First-principles data

Within r2SCAN meta-GGA, monoclinic NaNiO2 (remark: doubtful: the gap is so narrow that the bands may be crossed or inverted) is found to have a calculated Eg of 0.1 eV.

the wurtzite CdO(11-20) surface (d_slab = 7.3 Å) was studied in GGA-PBEsol, where its ionization potential equals 6.0 eV.

Lu2Si4TaNbO16 [P-4m2] was studied in r2SCAN meta-GGA (remark: doubtful: it includes the strain energy of another functional's geometry), where its formation energy from the elements equals -3.3 eV per atom.

Within MACE-MPA-0 (machine-learned potential), BiSb3PO4Cl [Cm] is found to have a maximum zone-centre vibrational frequency of the computational cell of 527.1 cm^-1.

Al2AsP [P-4m2] was studied in GGA-PBE, where its calculated max. energy gap near EF equals 1.274 eV and its calculated E_gap (HOMO-LUMO) equals 1.274 eV.

2H-AlN was studied in HSE06@PBE, where its calculated max. energy gap near EF equals 5.622 eV and its calculated E_gap (HOMO-LUMO) equals 5.622 eV. In the lab, it shows a band gap of 6.2 eV (wurtzite, 298 K).

A sheet of NbW2S6 [Cm] (2L) was studied in PBE+D3(BJ), where its average distance from each atom to its closest neighbor equals 2.412 angstrom, its thickness excluding van der Waals radii equals 9.091 angstrom and its average layer-to-layer distance equals 5.928 angstrom.

Within optB88-vdW, the point defect Al_Ru^0 in Ru2Al3 [I4/mmm] (periodic cell with 25 atoms) is found to have a density of states within about 0.4 eV of the Fermi energy of 0.308 states/eV per atom.

the TiW2(11-20) surface [P-3m1] (d_slab = 4.4 Å) was studied in MACE-MPA-0 (machine-learned potential), where its E_surf equals 2.6 J/m2.

Within vdW-DF-cx, the (010) surface of TiPdSi2 [P21/m] (3.5 Å film) is found to have a calculated Eg of 0.0 eV.

Within HSE06 hybrid DFT, the (11-20) surface of LiCuClBr [P3m1] (15.5 Å film) is found to have a calculated Eg of 3.6 eV.

Within DFT-LDA, the (100) surface of CoNiSi4 [Pmmn] (7.5 Å film) is found to have an E_surf of 1.9 J/m2.

Within GGA-PBE, the Co2NiSi6(10-10) surface [P-3m1] (d_slab = 6.5 Å) (remark: doubtful: it includes the strain energy of another functional's geometry) is found to have an E_surf of 1.9 J/m2.

Within optB88-vdW, the point defect Cl_B in AlB2-type ZrB2 (sublattice concentration 1/16) is found to have a density of states within about 0.4 eV of the Fermi energy of 0.222 states/eV per atom.

Al2AsBi [R3m] was studied in DFT-LDA, where its cell volume per atom equals 26 Å^3/atom.

The (001) surface of beta-SbO2 [C2/c] (3.9 Å film) was studied in WC, where its WF equals 5.9 eV.